First-principles data

| Crystal | Symmetry | System | Method | Result | expt. |
|---|---|---|---|---|---|
| GaInAu$_2$O$_4$ | P$\bar{3}$m1 | - | r²SCAN | modulus of elasticity in shear 43 GPa; Young's modulus 118 GPa | - |
| ZnMoO4 | P2/c | Cu on Zn's site | the study of a defect in HSE06 (with r2SCAN's lattice and size correction) | HSE06 donor charge transition level below the conduction band minimum 2.99 eV; acceptor transition level of the defect above the valence band maximum (HSE06) 2.95 eV; deepest defect energy level above the VBM or below the CBM, whichever is closer (DFT-HSE06) 0.78 eV | - |
| Ni$_2$GdP$_2$ | I4/mmm | - | r²SCAN | modulus of elasticity in shear 91 GPa; Young's modulus 228 GPa | - |
| Ta$_3$ZrN$_6$ | P2$_1$/m | (30$\bar{1}$)-oriented surface | r²SCAN | E$_{ad}$ of H using r²SCAN -0.62 eV | - |
| In5As3Se3 | Pmm2 | - | r²SCAN | minimum anti-site pair energy 2.91 eV | - |
| Sc$_2$Ba$_3$O$_7$ | I4/mmm | - | r²SCAN | modulus of elasticity in shear 46 GPa; Young's modulus 121 GPa | - |
| AlNi$_{14}$Mn | P4/mmm | - | r²SCAN | atomic volume 10.8 Å³/atom | - |
| AgPd$_6$Ta | P4/mmm | - | r²SCAN | heat of formation -0.33 eV/atom | - |
| Ir$_2$Ru | Immm | (110)-oriented surface | r²SCAN | surface energy σ 2.63 J/m^2 | - |
| CuRhSr$_2$ | Amm2 | - | r²SCAN | crystallographic density D$_x$ 5.29 g/cm³; energy relative to competing phases 38 meV/atom; cohesive energy (E$_{coh}$) 3.41 eV/atom; total DOS at the Fermi energy 0.37 per eV per atom | - |
| MoVFeO$_7$ | P$\bar{1}$ | - | r2SCAN+U | ΔG_OH* 2.54 eV; η$_{OER}$ 1.31 V; ΔG_O* − ΔG_OH* 2.33 eV | - |
| molybdenite (MoS$_2$) | P6$_3$/mmc | - | r2SCAN+rVV10 | crystallographic density D$_x$ 4.90 g/cm³; energy relative to competing phases -258 meV/atom; cohesive energy (E$_{coh}$) 5.04 eV/atom | density = 5.06 g/cm³ (hexagonal, molybdenite, 288 K), cohesive energy = 5.18 eV per atom |
| CuAl2-type In$_2$Ag | - | - | r2SCAN+rVV10 | net magnetic moment μ 0.00 μ_B/atom | - |
| Cd$_3$Se$_2$S | Cc | (13$\bar{3}$)-oriented surface | r²SCAN | surface energy σ 0.40 J/m^2 | - |
| zincblende MgS | - | - | derived from HSE06, and from the study of self-trapping (r2SCAN+rVV10, with the carrier's self-interaction removed), with any spin-orbit correction | theoretical energy gap, corrected for any spin-orbit coupling, minus the depth of the self-trapped hole (STH) state measured from the VBM 3.77 eV | - |
| Ce3GeO8 | I-42m | (100) surface | r²SCAN | surface energy σ 1.08 J/m^2 | - |